According to PET-OMAD-S (machine-learned potential), K3TlBr4 (space group Pm-3m, no. 221) has a GH of 7.76 GPa, an aggregate Young's modulus Y (VRH) of 20.18 GPa, a max. Γ phonon freq. (computed cell) of 116.9 cm⁻¹, an excess enthalpy over a mechanical mixture of Fm-3m KBr and Fm-3m TlBr of -2.993 meV/atom, a Voigt-Reuss-Hill Poisson ratio ν_VRH of 0.300 and a longitudinal acoustic velocity (polycrystalline average) of 2.677 km/s.

According to SevenNet-l3i5 (machine-learned potential), Ba2HfS2Te2 (space group I4/mmm, no. 139) has a GH of 17.82 GPa, an aggregate Young's modulus Y (VRH) of 46.70 GPa, a c11 of 90.31 GPa, a c12 of 36.63 GPa, a c13 of 19.15 GPa and a c33 of 55.95 GPa.

According to PET-OMAD-S (machine-learned potential), chalcopyrite CuGaTe2 has a GH of 22.42 GPa, an aggregate Young's modulus Y (VRH) of 58.98 GPa, a c11 of 71.36 GPa, a c12 of 44.29 GPa, a c13 of 43.94 GPa and a c33 of 71.36 GPa. In experiments on it, the Young's modulus is 60.4 GPa (chalcopyrite, ultrasound).

According to MACE-MPA-0 (machine-learned potential), LiYAuTl (space group F-43m) has a GH of 29.51 GPa, an aggregate Young's modulus Y (VRH) of 77.63 GPa, a c11 of 92.20 GPa, a c12 of 58.91 GPa, a c44 of 43.29 GPa and a Voigt-Reuss-Hill Poisson ratio ν_VRH of 0.315.

At the DFT-PBEsol level, RbSnSb (space group P3m1, no. 156) shows a GH of 12.45 GPa, an aggregate Young's modulus Y (VRH) of 31.65 GPa, a c11 of 47.96 GPa, a c12 of 14.26 GPa and a c13 of 14.78 GPa.

According to DFT-PBEsol, NaTlS5 (space group Cm, no. 8) has a GH of 9.40 GPa, an aggregate Young's modulus Y (VRH) of 23.83 GPa, a Voigt-Reuss-Hill Poisson ratio ν_VRH of 0.268, a longitudinal acoustic velocity (polycrystalline average) of 2.759 km/s and a transverse sound velocity vt of the polycrystalline aggregate of 1.554 km/s.

At the PET-OMat-S (machine-learned potential) level, SnVAsO6 (space group P312, no. 149) (remark: not the ground state) shows a GH of 69.16 GPa, an aggregate Young's modulus Y (VRH) of 182.4 GPa, a c11 of 271.9 GPa, a c12 of 174.6 GPa, a c13 of 105.9 GPa and a c33 of 223.2 GPa.

According to DFT-PBEsol, ZnHgSe2 (space group Cm, no. 8) has a GH of 19.21 GPa, an aggregate Young's modulus Y (VRH) of 51.76 GPa, a max. Γ phonon freq. (computed cell) of 208.5 cm⁻¹, an excess enthalpy over a mechanical mixture of P63mc ZnSe and P63mc HgSe of 20.29 meV/atom, a Voigt-Reuss-Hill Poisson ratio ν_VRH of 0.347 and a longitudinal acoustic velocity (polycrystalline average) of 3.444 km/s.

According to DFT-PBEsol, Cs3KRb2Au3Br3 (space group Cm, no. 8) has a GH of 5.46 GPa, an aggregate Young's modulus Y (VRH) of 14.20 GPa, a Voigt-Reuss-Hill Poisson ratio ν_VRH of 0.300, a longitudinal acoustic velocity (polycrystalline average) of 2.014 km/s and a transverse sound velocity vt of the polycrystalline aggregate of 1.076 km/s.

At the DFT-HSE06 level, GaSbNP (space group P3m1, no. 156) shows a GH of 28.30 GPa, an aggregate Young's modulus Y (VRH) of 74.31 GPa, a c11 of 130.5 GPa, a c12 of 68.10 GPa, a c13 of 26.86 GPa and a c33 of 105.8 GPa.

At the DFT-PBEsol level, Rb4AuCl3 (space group Cmmm, no. 65) shows a GH of 7.41 GPa, an aggregate Young's modulus Y (VRH) of 19.07 GPa, a Voigt-Reuss-Hill Poisson ratio ν_VRH of 0.286, a longitudinal acoustic velocity (polycrystalline average) of 2.594 km/s and a transverse sound velocity vt of the polycrystalline aggregate of 1.419 km/s.

According to PET-OMat-S (machine-learned potential), AuIn4 (space group Ccce, no. 68) has a GH of 6.34 GPa, an aggregate Young's modulus Y (VRH) of 18.12 GPa, a max. Γ phonon freq. (computed cell) of 122.2 cm⁻¹, a Voigt-Reuss-Hill Poisson ratio ν_VRH of 0.429, a longitudinal acoustic velocity (polycrystalline average) of 2.477 km/s and a transverse sound velocity vt of the polycrystalline aggregate of 0.870 km/s.

According to SevenNet-0 (machine-learned potential), Sc4PS4 (space group I4/m) has a GH of 36.82 GPa, an aggregate Young's modulus Y (VRH) of 94.47 GPa, a c11 of 127.5 GPa, a c12 of 37.94 GPa, a c13 of 43.43 GPa and a c33 of 151.5 GPa.

According to SevenNet-0 (machine-learned potential), SrSnSeTe (space group Pmm2) has a GH of 11.77 GPa, an aggregate Young's modulus Y (VRH) of 31.04 GPa, a Voigt-Reuss-Hill Poisson ratio ν_VRH of 0.319, a longitudinal acoustic velocity (polycrystalline average) of 2.993 km/s, a transverse sound velocity vt of the polycrystalline aggregate of 1.543 km/s and a ΘD (elastic) of 157.7 K.

According to HSE12s, TiPdCoGa (space group F-43m, no. 216) (remark: doubtful: the cell is unstable against strain in DFT) has a GH of 73.38 GPa, an aggregate Young's modulus Y (VRH) of 191.0 GPa, a c11 of 207.3 GPa, a c12 of 136.6 GPa, a c44 of 119.1 GPa and a Voigt-Reuss-Hill Poisson ratio ν_VRH of 0.301.

According to PET-MAD-S 1.6 (machine-learned potential), TiTaAl2 (space group P2/m, no. 10) (remark: doubtful: the cell is unstable against strain in DFT) has a GH of 34.28 GPa, an aggregate Young's modulus Y (VRH) of 95.34 GPa, a Voigt-Reuss-Hill Poisson ratio ν_VRH of 0.391, a longitudinal acoustic velocity (polycrystalline average) of 5.192 km/s, a transverse sound velocity vt of the polycrystalline aggregate of 2.200 km/s and a ΘD (elastic) of 290.4 K.

At the MACE-MPA-0 (machine-learned potential) level, Na2MgSnSe4 (space group I-4) (remark: doubtful: it relaxed to a cell whose proportions differ from the given one's by over 8%) shows a GH of 6.91 GPa, an aggregate Young's modulus Y (VRH) of 18.97 GPa, a c11 of 42.46 GPa, a c12 of 21.63 GPa, a c13 of 23.73 GPa and a c33 of 22.46 GPa.

According to rVV10, ZnN2F2 (space group C2/m) has a GH of 6.97 GPa, an aggregate Young's modulus Y (VRH) of 19.26 GPa and a Voigt-Reuss-Hill Poisson ratio ν_VRH of 0.382.

According to PET-OMat-S (machine-learned potential), YIr2B2C (space group I4/mmm) has a GH of 60.29 GPa, an aggregate Young's modulus Y (VRH) of 166.0 GPa, a c11 of 331.8 GPa, a c12 of 172.4 GPa, a c13 of 174.1 GPa and a c33 of 310.8 GPa.

At the MACE-MPA-0 (machine-learned potential) level, Mg4Au4Cd3Ga (space group P-43m) shows a GH of 9.94 GPa, an aggregate Young's modulus Y (VRH) of 27.99 GPa, a c11 of 63.22 GPa, a c12 of 44.61 GPa, a c44 of 10.39 GPa and a Voigt-Reuss-Hill Poisson ratio ν_VRH of 0.408.

At the DFT-PBEsol level, CsNbCl6 (space group R-3, no. 148) shows a GH of 5.69 GPa, an aggregate Young's modulus Y (VRH) of 14.49 GPa, a c11 of 18.29 GPa, a c12 of 6.39 GPa and a c13 of 5.13 GPa.

According to PET-MAD-S 1.6 (machine-learned potential), ScIrCu6 (space group Fm-3m, no. 225) has a GH of 61.72 GPa, an aggregate Young's modulus Y (VRH) of 161.9 GPa, a c11 of 178.8 GPa, a c12 of 124.9 GPa, a c44 of 106.4 GPa and a Voigt-Reuss-Hill Poisson ratio ν_VRH of 0.311.

At the rVV10 level, In5GaSe3S3 (space group P3m1, no. 156) shows a GH of 15.55 GPa, an aggregate Young's modulus Y (VRH) of 39.83 GPa, a c11 of 69.73 GPa, a c12 of 22.89 GPa, a c13 of 15.34 GPa and a c33 of 38.95 GPa.

At the DFT-PBEsol level, Sc3ZnN (space group Pm-3m, no. 221) shows a GH of 81.92 GPa, an aggregate Young's modulus Y (VRH) of 198.1 GPa, a c11 of 221.1 GPa, a c12 of 59.64 GPa, a c44 of 82.73 GPa and a Voigt-Reuss-Hill Poisson ratio ν_VRH of 0.209.